DFT results

| compound | case | method | remark | log10 of the equilibrium site occupancy (fraction of sites) by the intact molecule at 250 °C, neglecting reactions |
|---|---|---|---|---|
| hydroxylated SiO2(101) in the α-cristobalite phase with 4.9 single (Q³) silanol sites per nm² | butanethiol adsorbed, 1.63 nm² cell, gas at 10 Pa | transition-state theory on ωB97M-V//r²SCAN+rVV10 | not checked against measurements | -7.7 |
| a-Si3N4 slab terminated by NH2 (4.3 nm⁻²) and NH (4.3 nm⁻²) | bis(2,4-dimethylpentadienyl)ruthenium adsorbed on a full inhibitor layer of acetylacetone (enol) (bound by Hacac + NH2* → C5H7O2* + NH3; 3.4 per nm²), 1.16 nm² cell, gas at 10 Pa | transition-state theory on r²SCAN+rVV10 | not checked against measurements; one patch of a glass that a learned potential made; the slab has a lower form; with estimated vibrations | -9.3 |